Simulation summary

crystal; case; theory; remark; bulk-to-segregation-site energy difference for the solute, substitutional in bulk RuAl as reference (negative = exothermic segregation) [eV]
Co substituting for Al at the Σ7 (321)[-111] symmetric tilt grain boundary in CsCl-type RuAl; substituting for Al 2.9 Å from the boundary plane, one solute atom per 1.00 nm²; r2SCAN; not checked against measurements; 0.04